DFT results

compound; space group; theory; result
Ba2Ca2Ni3C5; C2/m; r²SCAN; "plasma energy ħω_p 1.39 eV; Fermi velocity v_F (rms) 2.86 ×10⁵ m/s; ρ_0λ product 76.1 ×10⁻¹⁶ Ω m²; smallest principal plasma frequency 0.67 eV; largest principal plasma frequency 1.83 eV; resistivity–mean free path product along the best axis 44.4 ×10⁻¹⁶ Ω m²"
Sc5As3; Pnma; r²SCAN; d_NN(Sc–As) 2.64 Å
BaTeS3; Pna21; r²SCAN; r²SCAN energy gap without spin-orbit interaction 1.58 eV
Ta3SeBr7; P3m1; r²SCAN+rVV10; "energy above the hull (EAH) 0.0 meV per atom; atomisation energy per atom 4.51 eV atom⁻¹; density 6.95 g/cm^3; formation energy E_f calculated with spin–orbit coupling (SOC) -1.045 eV atom⁻¹"
CaLaRh5As2; P4/mmm; r²SCAN; cell volume per atom 18 Å3/atom
Ba2Ag2CuZnF14; C2/c; HSE; calculated band gap E_g 0.5 eV
GdSF; P4/nmm; r²SCAN; "mean atoms-in-molecules (AIM) charge on Gd 2.09 e; mean atoms-in-molecules (AIM) charge on S -1.26 e; mean atoms-in-molecules (AIM) charge on F -0.83 e"
Pb4Zr3TiO12; Pm; r²SCAN; "mean atoms-in-molecules (AIM) charge on Pb 1.38 e; mean atoms-in-molecules (AIM) charge on Zr 2.66 e; mean atoms-in-molecules (AIM) charge on Ti 2.31 e; mean atoms-in-molecules (AIM) charge on O -1.32 e"
TlPTeO5; P-1; r²SCAN; calculated lowest direct bandgap including spin-orbit interaction 4.00 eV
Ba5Sb3O; I4/mcm; HSE; largest magnitude of the magnetisation integrated over one Sb-centred atomic sphere 0.22 μB
ThMgZn; P-62m; r²SCAN; worst-axis resistivity scaling figure of merit ρ_0 × λ 47.1 ×10⁻¹⁶ Ω m²
SrGeN2; C2/c; r²SCAN + spin-orbit coupling; "SOC-induced valence-band spin splitting 0.00 meV; valence-band spin-splitting strength α_v 0.00 eV Å; conduction-band spin splitting 0.00 meV; conduction-band spin-splitting coefficient α 0.00 eV Å"
Pd4PtAu7; P-3m1; r²SCAN; mean imaginary dielectric constant ε₂ due to interband transitions at wavelengths of 800 to 2500 nm 36
K3TlCl4; I4/mmm; r²SCAN shifted to the HSE06 gap + spin-orbit coupling; "RI at 589 nm (polarization ⊥ c) 1.78; real part of the refractive index for E ∥ c at 589 nm 1.73"
BaSbF6; C2/m; r²SCAN; "density of states effective mass for electrons 24 m_0; effective conduction band density of states (300 K) 3e+21 cm^-3; energy distance to the next-lowest conduction band with the same spin orientation 3.70 eV; effective hole mass 22 m_0; hole density-of-states effective mass 21 m_0; effective density of states at the valence band edge at room temperature 2.5e+21 cm^-3"
RhCu4Zn5; P4/mmm; r²SCAN; "unscreened plasma energy of the conduction electrons 7.10 eV; lowest principal unscreened plasma frequency 5.66 eV; lowest plasmon energy 13.50 eV; plasmonic figure of merit −ε′/ε″ at 633 nm 1.5; solar absorptance of an opaque sample 24 %; daylight transmission at 10 nm thickness 37 %"
Sc2MgPd4Ga; P4/mmm; r²SCAN; DOS(E_F) 0.51 per eV per atom
Cs9GaO4; I4/mcm; r²SCAN+rVV10; "mean atoms-in-molecules (AIM) charge on Cs 0.43 e; mean atoms-in-molecules (AIM) charge on Ga 1.77 e; mean atoms-in-molecules (AIM) charge on O -1.42 e"
C2H4N8O2Zn; C2/c; r²SCAN+rVV10; "mean atoms-in-molecules (AIM) charge on Zn 1.40 e; mean atoms-in-molecules (AIM) charge on C 1.08 e; mean atoms-in-molecules (AIM) charge on O -1.27 e; mean atoms-in-molecules (AIM) charge on N -0.45 e; mean atoms-in-molecules (AIM) charge on H 0.64 e"
AgTeSe3; C2/m; r²SCAN+rVV10; "wavelength of the reflectance dip 660 nm; dip reflectance 32 %"
YTaCo2; P4/mmm; r²SCAN; "plasma energy ħω_p 3.31 eV; Fermi velocity v_F (rms) 3.96 ×10⁵ m/s; ρ_0λ product 18.9 ×10⁻¹⁶ Ω m²; smallest principal plasma frequency 1.83 eV; largest principal plasma frequency 3.83 eV; resistivity–mean free path product along the best axis 14.2 ×10⁻¹⁶ Ω m²"
TlCrAsO6; C2; r²SCAN; Cr local moment 1.64 μB
SrCa2SbN; P4/mmm; r²SCAN; K_0 58 GPa
Ba2YPd3Sb4; P-4m2; r²SCAN+rVV10; "plasma energy ħω_p 2.64 eV; Fermi velocity v_F (rms) 4.40 ×10⁵ m/s; ρ_0λ product 38.5 ×10⁻¹⁶ Ω m²; smallest principal plasma frequency 1.16 eV; largest principal plasma frequency 3.12 eV; resistivity–mean free path product along the best axis 28.8 ×10⁻¹⁶ Ω m²"
Mn2Te3; P63/mcm; r²SCAN; "real permittivity ε′ at 633 nm -1.0; imaginary part of the dielectric constant at a wavelength of 633 nm 8.7"
Y5Ru4Pt; P4/mmm; r²SCAN; "plasma energy ħω_p 5.25 eV; Fermi velocity v_F (rms) 6.56 ×10⁵ m/s; ρ_0λ product 12.4 ×10⁻¹⁶ Ω m²; smallest principal plasma frequency 5.09 eV; largest principal plasma frequency 5.34 eV; resistivity–mean free path product along the best axis 11.8 ×10⁻¹⁶ Ω m²"
Mg6CrS8; Fm-3m; r²SCAN; "⟨V_Bader⟩(Mg) 5.6 Å^3; ⟨V_Bader⟩(Cr) 9.6 Å^3; ⟨V_Bader⟩(S) 28.9 Å^3"
C12H24Br2CaN6O7; C2; r²SCAN+rVV10; cell volume per atom 10 Å3/atom
Nd2Rh3Ge5; Ibam; r²SCAN; "Fermi-level DOS projected onto Nd 5d orbitals (per eV per Nd atom) 0.51; Fermi-level DOS projected onto Rh 4d orbitals (per eV per Rh atom) 0.49; Fermi-level DOS projected onto Ge 4s orbitals (per eV per Ge atom) 0.035; Fermi-level DOS projected onto Ge 4p orbitals (per eV per Ge atom) 0.27"
KBe2VF8; R-3; HSE; calculated minimum vertical gap between the valence and conduction bands 3.82 eV
Nd7Co6Al7; P4/mbm; r²SCAN; DOS(E_F) 0.43 per eV per atom
Tl3InPu2Te6; C2/m; r²SCAN+rVV10; magnetization M 0.0 μB per atom